{"formula": "AlCu2Rh2Ti3", "sg": "Pmm2, orthorhombic", "case": "+2.4% biaxial strain in the (001) plane", "xc": "MS-B86bl", "reflectance at 589 nm [%]": 51.87, "n at 589 nm": 3.355, "k (589 nm)": 2.986, "n at 193 nm": 1.286, "k (193 nm)": 2.232}